r2SCAN+rVV10 run on Cs2CaSnBr6 (P21/c), (010) surface (remark: perhaps lowered by a distortion) finished: surface energy = 0.23 J/m²